- W4MoO12 (I4/mmm), neutral W vacancy, 34-atom cell: DFT-LDA near-Fermi-level density of states (DOS, window half-width ≈ 0.4 eV) 0.265 states/eV per atom, spin polarization ratio near the Fermi energy -5.21 %, largest local spin magnetic moment μ_spin 1.486 Bohr magnetons
- monoclinic LiSn2BiSe4 (P2/m): DFT (r2SCAN) cell length a 7.190 angstrom, cell length b 4.206 angstrom, c lattice constant 7.202 angstrom
- tetragonal Cs2NbSeCl5(100) slab (I4mm), 14.6 Å film: DFT (r2SCAN) EA 4.61 eV
- wolframite-type MgWO4 (P2/c), Lu(W) center, 1 in 8: DFT (PBEsol) net spin magnetization integrated over the cell 3 Bohr magnetons, largest local spin magnetic moment μ_spin 0.608 Bohr magnetons
- tetragonal NiAu4 (I4/m): DFT (r2SCAN) average volume per atom 16.2 Å³/atom
- hexagonal Zr5InPb3 (P63/mcm), Ga(In) center, 1 in 4: DFT (r2SCAN) cell length a 8.879 angstrom, c lattice constant 5.999 angstrom, average of the 8 shortest interatomic distances from the doping site 2.838 angstrom, ΔV/V (per-atom volumes) -0.838 %
- monoclinic Sr2Nb2O7(110) slab (C2/m), 11.2 Å film: hybrid DFT (HSE06) EA 1.47 eV
- monoclinic PbCd3Se2Te2 (Pm): vdW-DF-cx theoretical widest band gap in the vicinity of the Fermi level 0.951 eV, theoretical HOMO-LUMO gap 0.951 eV
- Cu3SbSe4 (I-42m), Sn substituting for Cu (site 2 of 2), 1 in 12: DFT (r2SCAN) cell length a 5.735 angstrom, c lattice constant 11.45 angstrom, average of the 4 shortest interatomic distances from the doping site 2.600 angstrom, ΔV/V (per-atom volumes) 4.013 %
- cubic BaIr2 (P4332), v(Ir)⁰ center, 24-atom cell, Ir-rich: MACE-MPA-0 (machine-learned potential) E_f 1.33 eV
- monoclinic CoPdAu2Sn4(010) slab (C2/m), 6.2 Å film: DFT (PBEsol) electron work function 4.43 eV
- tetragonal TaMo(110) slab (P4mm), 6.8 Å film: DFT (PBEsol) electron work function 4.74 eV
- cubic pyrochlore Ca2Ta2O7: hybrid DFT (HSE06) theoretical widest band gap in the vicinity of the Fermi level 3.716 eV, theoretical HOMO-LUMO gap 3.716 eV
- rhombohedral Pb2CdSnSe4(11-20) slab (R3m), 4.2 Å film: DFT (PBEsol) surface energy σ 0.22 J m⁻²
- fergusonite GdTaO4(110) slab (C2/c), 9.6 Å film: HSEsol ionization energy 6.22 eV
- trigonal Y3AuZn2 (P-3m1), Ni(Au) center, 1 in 6: DFT (PBEsol) near-Fermi-level density of states (DOS, window half-width ≈ 0.4 eV) 0.803 states/eV per atom
- trigonal ordered Ga0.875Al0.125Se0.625S0.375 (P3m1), In(Ga) center (site 4 of 7), 1 in 21: HSE06+D3(BJ) theoretical widest band gap in the vicinity of the Fermi level 1.963 eV, theoretical HOMO-LUMO gap 1.963 eV
- hexagonal IrAl6Si2 (P-62m): DFT (PBEsol) bulk modulus B 110 GPa
- trigonal GaAl5N6 (P3m1), C(N) center (site 5 of 6), 16.7% C: DFT (PBEsol) (remark: doubtful) theoretical widest band gap in the vicinity of the Fermi level 2.005 eV
- LaYRuPd (F-43m): DFT (PBEsol) near-Fermi-level density of states (DOS, window half-width ≈ 0.4 eV) 0.543 states/eV per atom
- tetragonal Ba2SrGa (P4/mmm), Rb(Ba) center, 1 in 16: DFT (r2SCAN) ΔE_sub 0.94 eV
- BaMgCuAs2 (I-4m2), (100) surface, 4.2 Å film: DFT (r2SCAN) near-Fermi-level density of states (DOS, window half-width ≈ 0.2 eV) 0.637 states/eV per atom
- tetragonal MnNiCu2(100) slab (I4/mmm), 7.0 Å film: DFT-LDA net spin moment 1.06 Bohr magnetons per atom
- ScIr2Ga4 (R-3m), Sn substituting for Ga (10-fold site), 1 in 16: r²SCAN+rVV10 near-Fermi-level density of states (DOS, window half-width ≈ 0.4 eV) 0.404 states/eV per atom